Simulation summary

When the scandium silver telluride ScAgTe₂ (space group P3m1) is calculated with TPSS, the V/N is 29 Å³/atom. We ran evGW0@r2SCAN on the strontium lead sulfide SrPbS₂ (space group R3̄m) and found that its theoretical lowest direct bandgap is 2.719 eV. We ran SevenNet-0 (machine-learned potential) on AlGa₇N₅As₃ (space group P3m1) (-4.5% equibiaxial strain in (0001), other strain components zero) and found that its wavenumber of the lowest-lying optical phonon at the Brillouin zone centre (negative if imaginary) is 47.26 cm^-1. When the calcium copper boride CaCuB (space group P6̄m2) is calculated with HISS, the near-Fermi-level density of states (DOS, window half-width ≈ 0.2 eV) is 0.514 states/eV per atom. We ran DFT-LDA on intermetallic Pd₂AuIn (space group P4/mmm) (remark: without LO-TO splitting) and found that its highest phonon wavenumber at q = 0 (without LO–TO splitting) is 193 cm^-1. When Zn₃Cd₂S₂Se₃ (space group Imm2) (uniaxial strain ∥ [010]: -2.25%, transverse dimensions constant) is calculated with Stillinger-Weber (force field), the strain energy E_s is 4.295 meV atom⁻¹ and the σ (uniaxial, tension positive) is -2.604 GPa. When the yttrium indium oxide Y₃InO₆ (space group R3) is calculated with r2SCAN meta-GGA, the electron band mass is 0.46 m₀. We ran rev-vdW-DF2 on HfSSe (space group P3m1) ((0001) in-plane biaxial strain of -2.4%) and found that its wavenumber of the lowest-lying optical phonon at the Brillouin zone centre (negative if imaginary) is 24.13 cm^-1.